DFT results

At the HSE06 level, Ga2Al2PAs3 (P3m1) shows a calculated direct band gap of 1.970 eV.
At the HSE06 level, In5As3S3 (Pmm2) (+1.2% biaxial strain in the (010) plane) shows a lattice parameter a of 4.240 Å, a lattice constant b of 12.48 Å, a unit cell dimension c of 6.082 Å, a mass per unit volume of 4.617 g/cm^3, a mean distance to the closest neighbouring atom of 2.520 Å and a shortest S–neighbor distance in the first coordination shell of 2.394 Å.